First-principles data

Within DD-PBE0 on HSE06 geometries, a complex of an aluminum vacancy and substitutional hafnium on the aluminum site in aluminium nitride (charge -1, spin 1/2, about C1 symmetry, nucleus: Al with 4 N at 1.87 to 1.90 Å, 1.87 Å from the atom with the most spin) (remark: the isotropic part lacks core polarization) is found to have a ²⁷Al isotropic hyperfine coupling constant of -29.2 MHz and an axial part b of the aluminum-27 hyperfine interaction (A∥ = A$_{iso}$ + 2b) of 1.09 MHz. Within PBEsol ΔSCF on r²SCAN+rVV10 geometries, an O atom (in C9H17N2O3Zr; bonded to O and C; accepting an H bond from O) of the adsorbed product of the step O-Zr(C5H5)(NMe2)2* + O3 → O-Zr(C5H5)(NMe2)(NMeCH2-OOOH)* (earlier: ZrCp(NMe2)3 binds at O-H and loses NMe2 as HNMe2) on OH-terminated α-cristobalite SiO$_2$(101) bearing 4.9 single Si–OH groups per square nanometer (surface coverage 0.61 nm⁻²) (remark: its lab check passed, but had no case like this; the product may have lower forms; less sure, as electrons probably drifted into a level that the hole pulls down) is found to have a binding energy E$_b$ of the oxygen 1s level with respect to the vacuum level of the surface without adsorbates (calibrated to one measured line) of 539.18 eV and an O 1s BE shift from the substrate signal of 1.24 eV. One HCl molecule in GeSe$_2$ glass was studied in PBE0-D3(BJ) on r²SCAN+rVV10 geometries (remark: not checked against measurements; a learned potential made the glass; in some cells the gas only turns or shifts at the saddle, or the barrier is only a lower bound for its path, or a lower path may be missing, or counted from a lower form of the glass, or the top is approximate, as no saddle converged, or one of the path's saddles is unconfirmed, so the barrier may be too low), where its energy barrier for diffusion along the easiest path through the glass (highest point minus lowest-energy site, median of 5 supercells) equals 0.88 eV. The reaction Sb2(g) → Sb2* (adsorption of a growth species) on GaAs(110) surface without adsorbates (slab model with a 1.35 nm² lateral cell) was studied in RPBE//r²SCAN+rVV10 (remark: not checked against measurements), where its adsorption energy E$_{ad}$ (more negative means stronger binding) equals -0.88 eV. A surface Hf atom (bonded to 4 O, and to O of the adsorbate; 0.9 Å below the adsorbate-free surface's top heavy atom) beside reacted HCOOH (split into CHO2 (on Hf) and H (on O)) on clean monoclinic HfO$_2$(001) surface (surface coverage 0.95 nm⁻²) was studied in r²SCAN+rVV10 (remark: the surface is metastable, as it has a lower form; other products may be lower), where its smallest bonded Hf–O distance equals 1.92 Å, its d$_{max}$(Hf–O) equals 2.13 Å and its Hf(surface)-O(adsorbate) bond distance equals 2.07 Å. Within r2SCAN meta-GGA, monoclinic P21/c HfO$_2$ with 12.5% cation-site Gd doping and 3.12% of O sites vacant for charge compensation (film constrained in plane to the (111) net of the polar phase, biaxially strained by +2%, own lowest-energy orientation, alloy modeled by one Hf$_{28}$Gd$_4$O$_{62}$ SQS) (remark: not checked against measurements) is found to have an energy difference from the polar Pca2_1 film, E − E$_{film}$(Pca2_1) of 7.5 meV per formula unit. Gold diffusion via vacancies in hexagonal tungsten monocarbide (#187) (on the C sublattice, in a pair with one C vacancy) was studied in RPBE on r²SCAN geometries (remark: not checked against measurements; an upper bound; activation energies built on it missed their lab check), where its E$_m$ in the (001) plane equals 3.77 eV, its upper bound on the 3D migration barrier equals 4.60 eV and its peak energy of the highest impurity–vacancy exchange step, measured from the most strongly bound impurity–vacancy pair equals 1.82 eV. MgCp2 adsorbed on bare Cu(100) (coverage 0.99 per nm², reacted: split into MgC5H5 (on Cu) and C5H5 (on Cu), 5 Mg-C bonds opened) was studied in r²SCAN+rVV10 (remark: this method missed its lab check; other products may be lower), where its reactive adsorption energy from the gas (negative if exothermic) equals -2.19 eV. Substitutional rhodium on the boron site in hexagonal tantalum diboride (#191) was studied in RPBE on r²SCAN geometries (remark: not checked against measurements), where its defect formation energy of dissolved Rh, chemical potentials fixed by bulk Rh and bulk B equals 1.12 eV. Within ωB97M-V//ωB97X-D3(BJ), the gas-phase dissociation Mo(NCMe)2⁺ (rearranged) → Mo(NCMe) + MeCN⁺ (NCMe: acetonitrile) (remark: not checked against measurements; unsure, as CCSD(T) disagrees) is found to have a fragmentation energy at 0 K of 8.46 eV. Within optB86b-vdW on r²SCAN geometries, substitutional zinc on the nitrogen site in hexagonal tantalum(III) nitride (#187) (rich limits from the elemental reference phases or the onset of spontaneous vacancy formation, neglecting secondary compound phases) (remark: not checked against measurements; may not be converged with the cell's size) is found to have a heat of solution of bulk zinc at the Ta-rich limit of 6.59 eV and a heat of solution of bulk zinc at the N-rich limit of 9.26 eV. an O vacancy near the interface of SiO2 on Si(001) (model 3) (2.0 Å into the amorphous SiO2 from interface 1, total charge +1, reaction: among the atoms of Si-H-Si, a step that breaks Si-H and forms Si-Si and O-H) was studied in r2SCAN meta-GGA (remark: one path at one site in one model; a more direct path may be much lower; the products have a lower arrangement; not checked against measurements), where its reverse activation energy equals 1.66 eV. Within r²SCAN+rVV10, the etch step F2(g) → F (on a further Si) + F (on the site's own Si), with the surface's Ge-Si and Si-Ge parted (the first reaction of F2 near the Si-Si back bond of (*Ge)(*Si)SiF2; once the site has reacted with 1 F2) on Si0.5Ge0.5(100)-(2×1), with one F on each dimer atom (at a site with one Si that starts bonded to F at 1.59, F at 1.59, Si at 2.34 and Ge at 2.38 Å, 1.22 nm² cell) (remark: one random arrangement of the alloy; the saddle may be that of another motion) is found to have a change in surface-normal dipole per cell at the TS vs. the pre-reaction surface (outward positive) of 0.04 e Å and a net charge on the reacting Si atom at the transition state from Hirshfeld population analysis of 0.34 e. the gas-phase ligand exchange YCp3 + AlH3 → YHCp2 + AlH2Cp was studied in r²SCAN-D4//ωB97X-D3(BJ) (remark: not checked against measurements), where its 298 K reaction enthalpy equals 92.0 kJ mol⁻¹. Within DD-r²SCAN + one-dimensional multiphonon theory with HSE06 coupling, substitutional phosphorus on the silicon site in orthorhombic disilicon dinitride oxide (#36) (total magnetic moment 0 μB for q = +1 and 1 μB for q = 0) (remark: one charge is never the lowest (negative U); the carrier changes its orbital on the way; from an extrapolated curve; other routes probably dominate; such values missed their lab check badly, and real capture can be far faster) is found to have an electron trapping cross-section at 300 K, direct multiphonon mechanism, trap charge +1 before capture of 7.5e-14 cm². Within r²SCAN+rVV10 on rev-vdW-DF2 geometries, an ordered monolayer of the carboxylic acid C12H25NO2 (R-COOH → RCOO* + ½ H2, R = 11-aminoundecyl) on clean ruthenium (0001) surface (molecules packed at 5.29 per nm², 1 to a cell) (remark: not checked against measurements) is found to have a monolayer formation energy per molecule from the uncoated substrate and the vapor (negative values favorable) of -2.37 eV and a bare-substrate work function of 5.16 eV. One impact of a neutral 50 eV Ar atom on clean MgO(100) surface (at normal incidence onto a 0 K slab, trajectory passing 1.09 Å from O and 1.11 Å from Mg, both at the top, depths measured from the host's highest atom, positive downward, negative above) was studied in r²SCAN molecular dynamics (remark: the total energy wasn't well conserved; one trajectory, not a mean), where its projectile KE after 23.1 fs equals 18.41 eV, its projectile KE after 32.2 fs equals 8.10 eV, its projectile KE after 125.9 fs equals 1.44 eV, its projectile KE after 169.5 fs equals 6.48 eV, its projectile KE after 202.3 fs equals 7.77 eV and its projectile KE after 234.2 fs equals 7.74 eV. The reaction CH3* → CH2* + H* (decomposition of an adsorbed fragment; the group's H moves to a surface As atom that is bonded to its site, and its C atom bonds to a surface In atom that is two bonds from its site) at two bonded surface atoms (In-CH3 and As-H) on otherwise bare InAs(110) (slab model with a 1.57 nm² lateral cell) was studied in transition-state theory on HSE06-D3(BJ)//r²SCAN+rVV10 (remark: r2SCAN+rVV10 missed its lab check on barriers), where its log10(k/s⁻¹) at 400 °C equals -11.9, its log10(k/s⁻¹) at 550 °C equals -7.4 and its log10(k/s⁻¹) at 700 °C equals -4.2. Within HSE06 ΔSCF on r²SCAN+rVV10 geometries, a surface Zn atom (bonded to 4 O; 1.3 Å below the adsorbate-free surface's top heavy atom; Zn-O 1.95 to 2.03 Å) beside the adsorbed product of the step OH* + AcOH → OAc* + H2O on hydroxylated w-ZnO(0001) with a bridging OH coverage of 5.6 nm⁻² (surface coverage 0.92 nm⁻²) (remark: the slab has an unscreened polarization field; the slab's own field lowers the top's lines by roughly 0.2 eV against the substrate's; its calibration, in a metal, may not carry over; the product may have lower forms) is found to have a binding energy E$_b$ of the zinc 2p3/2 level with respect to the vacuum level of the surface without adsorbates (calibrated to one measured line) of 1024.38 eV. Substitutional gadolinium on the strontium site in Aurivillius-phase strontium bismuth tantalum oxide (#36) was studied in HSE06 + a hydrogenic model with r²SCAN's band mass (remark: the host's gap is unsure; this method missed its lab check; 4f levels left out), where its (0/+1) defect level above the top of the valence band equals 3.76 eV and its (0/+1) defect level below the bottom of the conduction band equals 0.00 eV. Within ωB97M-V/SMD//B3LYP-D4, the Si–C bond-breaking reaction of SiF$_3$-CH$_2$Si(OH)$_3$ (a cluster modeling SiC or SiCO) with F⁻ in water (3 additional explicit H₂O, etchant at 1 mol L⁻¹, associative reaction path) (remark: this method missed its lab check) is found to have a ΔE‡_elec(gas) contribution to ΔG‡ (25 °C) of 168.3 kJ mol⁻¹, a continuum solvation contribution to the Gibbs energy of activation at 25 °C of -35.4 kJ mol⁻¹, a contribution of the zero-point energy change to the free energy of activation at 25 °C of -12.5 kJ mol⁻¹, a thermal correction to ΔH‡ at 25 °C (ZPE not included) of -2.0 kJ mol⁻¹ and an entropy term (-TΔS) of the free energy barrier at 25 °C of 3.1 kJ mol⁻¹. The ligand transfer F* + SiF2Cl2 → Cl* + SiF3Cl, which hands Cl to a top La atom (originally bonded to 9 F) on LaF$_3$ (0001) (periodic surface cell, 1.33 nm² in area) was studied in r²SCAN+rVV10 (remark: not checked against measurements), where its adsorption energy of the unreacted molecule (negative = exothermic) equals -0.90 eV. Within HSE06-D3(BJ) on r²SCAN+rVV10 geometries, a PtSe$_2$/CuBiP$_2$Se$_6$ heterostructure (monolayer on polar monolayer) (√3×√3 supercell stacked on 1×1 with a 30° rotation, lattice mismatch taken up by the polar layer, whose dipole points towards the PtSe$_2$ on its side with Cu) (remark: not checked against measurements) is found to have a voltage of the top-side vacuum with respect to the bottom-side vacuum of 0.156 V. Within rev-vdW-DF2, the reaction TiF4* → TiF3* + F* on Al-terminated γ-TiAl(110) precovered with 17.5 Al per nm² (slab area 1.37 × 10⁻¹⁴ cm² per cell) (remark: the saddle has no imaginary mode on a rigid slab) is found to have a d(Ti–F) at the transition state for the bond being cleaved of 3.17 Å, a q$_{Bader}$(ads) at the TS of -1.83 e and a ZPE correction to the forward barrier of -0.02 eV.